| Formula | Symmetry | Case | Functional | Remark | Log10 of the diffusivity in m²/s (100 °C) | Log10 of the diffusivity in m²/s (400 °C) | Log10 of the diffusivity in m²/s (800 °C) | Activation energy of diffusion (Arrhenius slope at 400 °C) [eV] | Log10 of the diffusion prefactor D0 in m²/s (400 °C) |
|---|---|---|---|---|---|---|---|---|---|
| TiAl | P4/mmm | N migration by the interstitial mechanism, in the slowest direction, along [001] | PBEsol + harmonic transition-state theory on rescaled r2SCAN geometries and vibrations | not checked against measurements; run without spin, though r2SCAN would give the crystal moments; reaching this path from the most stable site may cost more | -40.0 | -24.7 | -17.5 | 2.55 | -5.5 |
| Al2 Pt1 | Fm$\bar{3}$m, cubic | interstitial O ($\mathrm{O_{i}}$) diffusion | RPBE + harmonic transition-state theory on rescaled r2SCAN geometries and vibrations | not checked against measurements; a lower, broken-up form of the interstitial isn't counted | -9.8 | -8.6 | -8.1 | 0.19 | -7.2 |
| Si2 Ti1 | Cmcm, orthorhombic | interstitial F ($\mathrm{F_{i}}$) diffusion, transport along [010], the axis of lowest mobility | r2SCAN+rVV10 + harmonic transition-state theory on rescaled r2SCAN geometries and vibrations | not checked against measurements; most of the impurity would be trapped at vacancies, so a measured diffusivity would be lower | -15.4 | -11.1 | -9.2 | 0.70 | -5.8 |